Simulation summary

regular-density glassy SiO₂ (structure created by bond switching), reaction Si-O + HF → Si-F + H-O of one molecule with one Si-O bond, single site chosen for a low-energy product: bond length 1.64 Å, Si under attack with 4 O neighbors, departing O with 2 Si neighbors and a bond angle of 143° | rev-vdW-DF2 on r²SCAN+rVV10 geometries (remark: barely checked against measurements; the glass is a bond-switching model; probably about 0.2 eV too low, to judge by coupled cluster on molecules) | energy of the transition state with respect to the separated reactants (free molecule and glass): 0.66 eV | reaction barrier measured from the molecule's most stable state beside the bond: 0.99 eV
anatase titanium(IV) oxide (I4₁/amd), Y substitutional on Ti (YTi) | r²SCAN | Bader charge of the Y atom in charge state -1: 2.22 e
bare amorphous InGaZnO4, O atom (bonded to C and Si; O-C 1.41 Å, O-Si 1.69 Å) of intact adsorbed Si(OEt)4, coverage 0.86 per nm² | r²SCAN ΔSCF on r²SCAN+rVV10 geometries (remark: its lab check passed, but had no case like this; one small patch, and a learned potential made the glass; at best metastable, as a reacted form is lower) | O 1s core-level binding energy (CLBE, from the surface's pre-adsorption vacuum level, aligned to one measured peak): 537.08 eV | ΔE_B(O 1s) relative to the substrate line: 1.05 eV | initial-state O 1s chemical shift referenced to the substrate signal: -0.43 eV | O 1s core-level shift from the substrate line (final-state part only): 1.48 eV
Ru (elemental ruthenium) (P6₃/mmc), impurity-diffusion jump of one silver atom into a neighboring ruthenium vacancy, jump vector (0.33, 0.67, 0.5) in fractional coordinates, jump length 2.64 Å | r²SCAN + a wind-force scattering model (remark: this method missed its lab check; its sign is often wrong in transition metals) | electromigration wind-force coefficient K, Z*_wind × ρ, with j parallel to the jump vector (negative = force in the direction of electron flow): 24 μΩ·cm | electromigration wind coefficient K, ρ × Z*_wind, with j ∥ c (negative = force in the direction of electron flow): 21 μΩ·cm | wind-force coefficient K, product of the wind effective valence and the resistivity, with current normal to the c axis (negative = pushed with the electron flow): 30 μΩ·cm
vacancy of O at the head-to-tail 90° domain wall on (101) in tetragonal PbTiO3, defect of charge +2 located at (0, 0.5, 0.5) in the paraelectric parent cell, one per 89 Å² of wall area | PBEsol on r²SCAN+rVV10 geometries (remark: not checked against measurements; the periodic cell distorts the wall's potential step; uncorrected for its images' field, which can attract the wall; a lower bound) | E_a for domain-wall motion past the defect (overall, easy direction): 0.098 eV | highest overall energy barrier for domain-wall motion past the defect in the harder direction: 0.359 eV
wurtzite ZnO with 66.7% Mg on the cation sublattice, (0001) film, ε_xx = ε_yy = -3%, single SQS cell (Mg₃₂Zn₁₆O₄₈) | r²SCAN+rVV10 | unit-cell volume per cation site: 22.77 Å3 | lattice parameter ratio c/a: 1.667 | mean dimensionless internal parameter, u: 0.3725 | (σ_xx + σ_yy)/2 with z along the plane normal, tensile positive: -6.7 GPa
Si dangling bond backed by two Si and one O near the SiO₂/Si₀.₇₅Ge₀.₂₅(001) interface, with the Si₀.₇₅Ge₀.₂₅ strained to Si, at a depth of 0.8 Å in the Si₀.₇₅Ge₀.₂₅ from interface 2 | TASK (remark: one site in one model; one charge is only metastable; the same calculation in HSE06 failed its lab check on Si and SiC) | E_t − E_v (0/-1), Si₀.₇₅Ge₀.₂₅: 1.04 eV
carbon-doped oxide (SiCOH) with one CH3 for every three Si (amorphous Si₃₀C₁₀O₅₅H₃₀ model), reaction Si-CH3 + NH3 → Si-NH2 + CH4 of one molecule with one Si-CH3 bond, in the TS for one 1.83 Å bond picked for low TS energy, with 3 O and 1 C on the attacked Si and 3 H and 1 Si on the leaving C, whose other bonds make 110°, 111° and 112° with the reacting bond | r²SCAN+rVV10 (remark: the glass is a bond-switching model) | Bader charge on Si at the site of attack: 3.18 e | Bader charge of the leaving carbon: -0.54 e | net Bader charge on the reacting molecule's N: -1.52 e | transferred-H Bader charge: 0.44 e
aqueous-phase Ge–O bond scission in the GeO₂ cluster model Ge(OH)₃-OGe(OH)₃ by CH3COOH, 3 added explicit waters, c(etchant) = 1 mol/L, along the associative path | ωB97M-V/C-PCM//B3LYP-D4 (remark: this method missed its lab check; the change with temperature is unreliable) | common logarithm of the transition-state theory (TST) rate per bond per second in 1 molar etchant at 80 °C: 2.1
diamond cubic elemental silicon (Fd3̄m), substitutional Pd atom (PdSi), charge -1, spin 1/2, about C1 symmetry, nucleus: Pd with 4 Si at 2.31 to 2.36 Å, part of the defect and with the most spin | DD-PBE0 on HSE06 geometries (remark: transition-metal guests' couplings missed their lab check; not the lowest state that a search found; the ground state is unsure; the orbital term is left out, and may be large) | anisotropic hyperfine parameter b for ¹⁰⁵Pd (A∥ = a + 2b): -19.6 MHz
amorphous multicomponent oxide with In, Ga and Zn cations in a mole ratio of 5:1:6, O atom (bonded to 2 In and 1 Ga; to 1 In, 1 Ga and 2 Zn without the defect; 3.30 Å from the defect) at an O vacancy (charge 0; the missing O was bonded to 1 In, 1 Ga and 2 Zn; nearest metals Ga at 1.5 Å, In at 2.0 Å, Zn at 2.1 Å, Zn at 2.8 Å and Zn at 2.9 Å) | HSE06 on r²SCAN geometries (remark: such values missed their lab check; a learned potential made the glass) | NQCC C_Q for ¹⁷O: 6.11 MHz
O adatom on freestanding 1L β-arsenene | dielectric-dependent range-separated hybrid r²SCAN | most stable charge state for E_F at midgap: 0.00 e | only stable charge state: 0.00 e